[DFT (r2SCAN)] nickel digermanide (NiGe2) [Cmce]: bare conduction-electron plasma energy E_p = 5.27 eV, unscreened plasma energy (minimum over polarisation directions) = 3.83 eV, first (lowest) plasmon energy = 18.43 eV, solar absorptance α_s (opaque) = 39 %, daylight transmission at 10 nm thickness = 15 %, hyperbolic bandwidth = 0.00 eV